compound  space group  system  functional  remark  result
Mn3V3O8 (manganese vanadium oxide)  P-1  (001) slab  RPBE  on (001), next to Mn  RPBE activation energy for CO2 dissociation from the gas phase 0.27 eV; RPBE energy barrier for CO2 dissociation from the molecularly adsorbed state 1.21 eV; RPBE transition-state energy for CO2 dissociation 0.27 eV; RPBE dissociative adsorption energy of CO2 (adjacent fragments) -0.18 eV
FeCo2Si3  Pnma  interstitial H  r2SCAN  -  binding energy for single-H insertion -0.37 eV; ΔV_rel(H_i) 1.7 Å3; H-induced change in net cell magnetic moment (one atom added) 0.00 μB
CaYGe2 (calcium yttrium germanide)  Cmcm  -  r2SCAN  -  heat of formation -0.75 eV per atom
YNi3P3 (yttrium nickel phosphide)  I4/mmm  (109) slab, non-spin-polarized  PBEsol  -  surface energy per unit area 1.17 J m⁻²
Ni-Be compound Ni3Be2  P4/mmm  -  PBEsol  -  net magnetic moment μ 0.00 μB per atom
K4Sn2GeSi  I-4  -  r2SCAN  -  net magnetic moment μ 0.00 μB per atom
SrPbS2 (strontium lead sulfide)  I41/amd  neutral S monovacancy, at the S-rich extreme  r2SCAN+rVV10  -  energy of formation 3.69 eV
BiNa2SbSe4  P2/m  -  an optimally tuned hybrid with spin-orbit coupling  -  theoretical Eg 1.11 eV
In4N3 (indium nitride)  P-4m2  -  r2SCAN+rVV10  -  density 6.98 g/cm³; decomposition energy (negative if stable) 53 meV/atom; cohesive energy of the solid 3.64 eV per atom; Fermi-level density of states 0.08 per eV per atom
Ba5LaTh25P32 (barium lanthanum thorium phosphide)  P2/m  -  r2SCAN  -  bulk modulus B0 84 GPa
Ta2Fe3GaAs (tantalum iron gallium arsenide)  R3m  -  r2SCAN  -  G 117 GPa; elastic modulus (E) 298 GPa
ZnPt11Sn12Te12 (zinc platinum tin telluride)  P1  -  r2SCAN+rVV10  -  density 10.24 g/cm³; decomposition energy (negative if stable) 42 meV/atom; cohesive energy of the solid 4.43 eV per atom; Fermi-level density of states 0.22 per eV per atom
AsRbTe2Y2  P-3m1  -  the study of doping limits (r2SCAN+rVV10, against HSE06's band edges)  -  CBM energy minus n-type Fermi-level pinning energy -1.17 eV; VBM-referenced Fermi energy at the hole-doping limit -0.14 eV
Cu-Zn-Al compound CuZnAl  F-43m  (111) slab  r2SCAN  -  surface energy per unit area 1.12 J m⁻²
Li2TiN2  Ibca  neutral N vacancy  r2SCAN  unsure  vacancy-induced change in total magnetic moment 0.00 μB
MoSeS  P-6m2  -  r2SCAN  -  cell volume per atom 20.4 Å³ per atom